Calculated properties

DFT (r2SCAN) predicts that PdRh2Zn (space group I-4m2) has an E_f of -0.2 eV atom⁻¹.
DFT (r2SCAN) gives Mg3CdAs8 (space group C222) an average volume per atom of 24 A^3/atom.
r²SCAN+D3(BJ) predicts that TaS2 (space group R-3m) (-1.6% biaxial strain in the (0001) plane) has an electronic density of states near the Fermi level (within about 0.2 eV) of 0.455 states/eV per atom, a mean magnitude of the group velocity on the Fermi surface of 5.662 10⁵ m/s, a total energy per atom referenced to zero strain of 6.701 meV per atom and an average in-plane stress (tensile positive) of -3.551 GPa.
HISS predicts that LaFe2SiP (space group I4mm) has a calculated energy gap of 0.0 eV.
DFT (LDA) gives Pt3Cu (space group I4/mmm) (cell parameters taken from Co3Cu) an electronic density of states near the Fermi level (within about 0.2 eV) of 0.825 states/eV per atom and a mean magnitude of the group velocity on the Fermi surface of 3.686 10⁵ m/s.
DFT (LDA) gives AgCuCdSiTe4 (space group I-4) (remark: doubtful: the gap is so narrow that the bands may be inverted) a directionally averaged hole effective mass (harmonic mean) of 0.100 mₑ.
PET-OMat-S (machine-learned potential) gives BaCa3Pd (space group I4mm) a shear modulus (VRH average) of 10.31 GPa, a Hill-averaged Young's modulus of 25.85 GPa, an elastic stiffness constant C11 of 40.14 GPa, an elastic stiffness constant C12 of 12.27 GPa, an elastic stiffness constant C13 of 8.80 GPa and an elastic stiffness constant C33 of 23.62 GPa.
rev-vdW-DF2 gives Rh2Sn3Ge (space group Fmm2) an electronic density of states near the Fermi level (within about 0.2 eV) of 0.410 states/eV per atom.
hybrid DFT (HSE06) predicts that ZrNb3 (space group Fm-3m) (remark: doubtful: it includes the strain energy of another functional's geometry) has an E_f of 0.1 eV atom⁻¹.
DFT (r2SCAN) gives Pd2In3 (space group P-3m1) (+2.4% uniaxial strain along [0001]) an electronic density of states near the Fermi level (within about 0.2 eV) of 0.271 states/eV per atom and a tension-positive uniaxial stress of 3.062 GPa.
DFT (r2SCAN) gives TiRuNiAl (space group P4mm) (on the lattice of TiRuRhAl) an average distance from each atom to its closest neighbor of 2.598 Å and a mean distance between the nickel site and the 14 closest atoms of 2.795 Å.
hybrid DFT (HSE06) predicts that AgInS2O8 (space group C2/m) has an E_f of -1.4 eV atom⁻¹.